Q: What does r²SCAN give for an O vacancy with added 2 H near the interface of SiO2 on Si(001) (model 2) (a-SiO2 side of interface 1, d = 5.2 Å) (remark: one site in one model; shallow levels aren't counted)?
A: The stable defect charge state q from VBM to CBM of Si is 0.00 e.

Q: What does rev-vdW-DF2 give for the band of the O-H stretch of weakly hydrogen-bonded OH bonded to Hf and Si (one mode per cell) at the reacting site after the step Hf-O-H* + TiCl4 → Hf-O-TiCl3* + HCl (earlier: HfCl4 binds at O-H and loses Cl as HCl, then H2O replaces the grafted group's Cl with OH, releasing HCl (three times)) on OH-terminated α-cristobalite SiO2(101) with 4.9 single Si-OH groups per nm² (simulation cell of 1.6 nm²) (remark: such values missed their lab check in r2SCAN+rVV10; the product may have lower forms)?
A: The harmonic vibrational frequency is 3399 cm-1.

Q: What does HISS give for a germanium vacancy (V_Ge) near the interface of SiO2 with (110)-oriented Si0.75Ge0.25 biaxially strained to match silicon (Si0.75Ge0.25 side of interface 1, depth 2.8 Å, 4 Si first neighbours) (remark: one site in one model; one charge is only metastable; the defect moves or rebonds away from this site; includes a wider rearrangement of the stack; not converged with the cell's size; the same calculation in HSE06 missed its lab check)?
A: The Fermi level position above the Si0.75Ge0.25 VBM where the stable charge state changes between +2 and 0 is -0.17 eV.

Task: estimate the LAK on r2SCAN geometries result for rutile GeO2 (P42/mnm) with Ce/(Ce+Ge) = 4.17% (1.5×10²¹ cm⁻³) (neutral dopant array, unrelaxed cell (undoped r2SCAN lattice), site symmetry mmm, SOC off) (remark: not checked against measurements; another form is close in energy, and other methods may prefer it).
Answer: conduction band velocity renormalization v/v_undoped at the nominal Fermi level for one electron per dopant (corrected for Brillouin-zone folding) 0.90, spectral weight of the unfolded conduction band at the level corresponding to one electron per dopant 81 %, Ce-projected weight of the conduction band at the EF expected for one electron per dopant 4.2 % and replaced-atom character of the undoped conduction band at the energy corresponding to a filling of one electron per dopant 2.4 %

Q: What does HSE give for lanthanum replacing aluminum next to yttrium replacing aluminum (La_{Al}–Y_{Al}) in corundum (Al2O3) (charge +1, spin 1/2, about C1 symmetry, nucleus: O with 4 Al at 1.82 to 1.98 Å, 2.76 Å from the atom with the most spin)?
A: The atomic p spin population ρp (PAW sphere) is 0.017 electrons.

Q: What does HSE give for Mg on Al's site next to Y on Al's site in wurtzite AlN (space group P63mc) (in its lowest form at each charge) (remark: not checked against measurements)?
A: The formation enthalpy change ΔHf of the defect (q = -1, EF = E_VBM) at -1.5% hydrostatic volumetric strain is 344 meV, the formation enthalpy change ΔHf of the defect (q = -1, EF = E_VBM) at +1.5% hydrostatic volumetric strain is -340 meV, the ΔE_form (-2% biaxial strain, (001) plane, q = -1, EF at VBM) is 1034 meV, the ΔE_form (+2% biaxial strain, (001) plane, q = -1, EF at VBM) is -1080 meV, the E_form(ε = -1%) − E_form(ε = 0), uniaxial σ ∥ [100], q = -1, EF = EV, lowest-energy orientation is 184 meV and the E_form(ε = +1%) − E_form(ε = 0), uniaxial σ ∥ [100], q = -1, EF = EV, lowest-energy orientation is -204 meV.

Task: estimate the HSE result for a single F-for-O substitution in an amorphous oxide with cation composition In:Ga:Zn = 1:1:2 (on the O site with neighbors Zn (1.93 Å), Zn (2.01 Å), In (2.08 Å) and Zn (2.11 Å) in the pristine host) (remark: a learned potential made the glass; not checked against measurements; one site in one model; includes a lasting rearrangement of the glass).
Answer: Fermi level, counted upwards from the conduction band minimum, at which the ion takes two electrons and parts into a neutral O vacancy and a distant ion (charge +1) 0.03 eV

Q: What does ωB97X-D3(BJ) give for the gas-phase protonolysis TS for SiF3OCH3 + CH3OH → SiF2(OCH3)2 + HF (along the singlet reaction coordinate)?
A: The bond-forming H···F distance is 1.21 Å and the forming-bond H-F Mayer BO is 0.41.

Task: estimate the HISS result for an intact Hf–O bond near the interface of non-crystalline HfO2 on a monolayer of WS2 (2.2 Å into the amorphous HfO2 from interface 1, total charge 0, reaction: Hf-O + HF → Hf-F + H-O) (remark: one path at one site in one model; the start was held apart, and is no minimum; a doubtful saddle; no saddle lies above both ends; not checked against measurements).
Answer: ΔE‡ (forward) 0.00 eV

Q: What does PBEsol ΔSCF on r2SCAN+rVV10 geometries give for an O atom (in C2H6AlO; bonded to H and Al, and to La of the surface; accepting 2 H bonds from O) of the adsorbed product of the step O-AlEt2* + H2O → O-AlEt(OH)* + C2H6 (earlier: AlEt3 monomer binds at O-H and loses Et as C2H6) on hydroxylated hexagonal La2O3(0001) surface at a coverage of 10.0 OH nm⁻² (coverage 0.83 × 10¹⁴ cm⁻²) (remark: its lab check passed, but had no case like this; one of several forms of this termination; the surface is metastable, as it has a lower form; the substrate's O line converged slowly; the product may have lower forms; a little less sure, as it converged slowly)?
A: The O 1s CLS relative to the substrate component is 3.58 eV.

Q: What does HSE give for P on Si's site next to Y on Hf's site in HfSiO4 (space group I41/amd) (charge -1, spin 1/2, about C1 symmetry, nucleus: Y with 8 O at 2.22 to 2.41 Å, part of the defect, 3.79 Å from the atom with the most spin) (remark: this charge is never the stable one; the isotropic part lacks core polarization)?
A: The isotropic part of the ⁸⁹Y hyperfine tensor is -1.01 MHz and the anisotropic ⁸⁹Y hyperfine parameter b (A∥ = a + 2b) is -0.10 MHz.

Task: estimate the HISS result for iron replacing hafnium (Fe_{Hf}) in HfZrO4 (space group Pc, #7) (total spin moment of 4 μB in the +2 charge state and 5 μB in the +1 charge state, with a metastable structure in the +1 charge state) (remark: the same atoms are lower as another defect; a lower electronic state was found; such values missed their lab check).
Answer: Eem^vert (e⁻ capture, initial q = +2) 4.36 eV

Task: estimate the RPBE result for grain boundary diffusion of Si in bcc W along the Σ5(210)[001] symmetric tilt boundary (remark: the same calculation in r2SCAN missed its lab check).
Answer: E(substitutional Si) − E(most stable Si state there) 0.00 eV and E(Si interstitial or interstitialcy) − E(most stable Si state there) 2.01 eV

Q: What does optB86b-vdW give for multilayer MoS2 (layers: 7, stacking: AbA BcB CaC AbA BcB CaC AbA) (stacking sequence read from the bottom up, capital letters denote anions) (remark: not checked against measurements; this method probably binds layers somewhat too strongly)?
A: The interlayer binding energy per van der Waals gap is 25.25 meV/Å^2.

Q: What does r2SCAN+rVV10 give for one NH3 molecule in x = 1.75 composition of a-SiOₓ modeled by Si40O70 (min.-energy site, 1 cell, d(center–nearest atom) = 2.49 Å in pristine glass, min. contact d(H···O) = 2.21 Å) (remark: not checked against measurements; the glass is a bond-switching model)?
A: The incorporation energy E_inc (free-gas reference, negative means bound) is -0.69 eV and the ΔZPE of dissolution is 0.12 eV.

Q: What does PBEsol at r2SCAN's lattice give for nitrogen replacing oxygen next to yttrium replacing zirconium (N_{O}–Y_{Zr}) in monoclinic ZrO2 (space group P21/c, #14) (charge state +3, 3-fold coordinated O site, C1 symmetry)?
A: The mean N–O distance (defect N to 2 O neighbours) is 1.359 Å.

Q: What does GGA-PBEsol give for a calcium interstitial defect (Ca_{i}) in hexagonal GeO2 (in the lowest-lying minimum on its diffusion path) (remark: not checked against measurements)?
A: The lowest principal value of the force dipole tensor at defect charge q = +2, Fermi level at the top of the valence band (positive when it dilates the crystal) is -0.1 eV, the P2 (principal elastic dipole components ordered P1 ≤ P2 ≤ P3, positive = expansive), q = +2, EF = E_VBM is 4.4 eV and the largest eigenvalue of the defect force-dipole tensor at charge +2, with the Fermi level at the valence band edge (positive when the defect expands the lattice) is 9.2 eV.

Task: estimate the r²SCAN result for a Zn atom (bonded to 4 O at 1.90 to 2.03 Å) in a-InGaZnO (In:Ga:Zn = 2:1:3) (quenched, defect-free, sample ID 3) (remark: such values missed their lab check; a learned potential made the glass).
Answer: QCC C_Q for Zn-67 26.5 MHz and electric field gradient asymmetry parameter 0.55

Task: estimate the harmonic transition-state theory on r2SCAN+rVV10//rev-vdW-DF2 result for the reaction CH3CH2I* → CH3CHI* + H* on Mo(110) precovered with 8.9 Cl per nm² (1.12 nm² cell) (remark: the same calculation in rev-vdW-DF2 missed its lab check on clean surfaces' barriers; the layer rearranges into a higher form than its reference, and a lower one may exist).
Answer: 200 °C forward rate constant, log10(k/s⁻¹) -6.1, 300 °C forward rate constant, log10(k/s⁻¹) -2.9, 400 °C forward rate constant, log10(k/s⁻¹) -0.7, log10 of the reverse rate constant in s⁻¹ at 300 °C, per site at unit coverages 8.6 and log10 of the reactive sticking coefficient at 300 °C, neglecting site blocking by the layer -16.2

Task: estimate the HSE result for a Hf atom (bonded to 4 O at 1.99 to 2.30 Å and 1 Hf at 3.37 Å; 1.8 Å from the defect's centre; 4.6 Å into the amorphous HfO2 from the SiO2/HfO2 interface nearest the channel's upper face) at an O vacancy (charge 0; 4.5 Å into the amorphous HfO2 from the SiO2/HfO2 interface nearest the channel's upper face) in a stack of HfO2/SiO2 on Si(001) (remark: one small model of the interface).
Answer: IAO partial charge on Hf in the ground state 1.12 e

Q: What does r2SCAN on r2SCAN+rVV10 geometries give for a C atom (bonded to 2 H and C) of intact adsorbed C2H4 on fluorinated m-HfO2(001) with 7.6 bridging F/nm² (coverage 0.95 × 10¹⁴ cm⁻²) (remark: one of several forms of this termination; the surface is metastable, as it has a lower form)?
A: The Bader charge on C in the ground state is -0.27 e, the C Bader charge (core-hole state, incl. hole charge) is -1.24 e and the adsorbate Bader electron gain in the core-hole state (overstates charge transfer) is 0.16.

Q: What does HSE06 on r2SCAN geometries give for an In atom (bonded to 6 O at 2.07 to 2.36 Å) in a-InGaZnO (In:Ga:Zn = 4:1:1) (quenched, defect-free, sample ID 6) (remark: such values missed their lab check, which had only other elements; a learned potential made the glass; the sign means little, as η is near 1)?
A: The ¹¹⁵In quadrupole coupling C_Q (eQV_zz/h) is -151 MHz.

Task: estimate the PBEsol at r2SCAN's lattice result for silicon replacing yttrium next to a hydrogen interstitial defect (Si_{Y}–H_{i}) in bixbyite Y2O3 (charge 0, C3 symmetry, local vibrational mode: the 3rd highest of 4, 2-fold degenerate) (remark: its lab check passed, but had no case like this; the structure may be metastable in r2SCAN).
Answer: harmonic frequency 764 cm-1

Q: What does ωB97X-D3(BJ) give for the gas-phase abstraction Ru(acac)2(CO)2 + OH → Ru(CH3C(O)CHC(CH2)O)(acac)(CO)2 + H2O (acac: acetylacetonate)?
A: The internuclear separation of the reacting C–H bond in the first reactant is 1.10 Å, the C-H Mayer BO (reacting bond, reactant 1) is 0.96, the atomic charge of Ru in the first reactant from Hirshfeld population analysis is 0.45 e and the net atomic charge on the first reactant's reaction-site C from Hirshfeld population analysis is -0.11 e.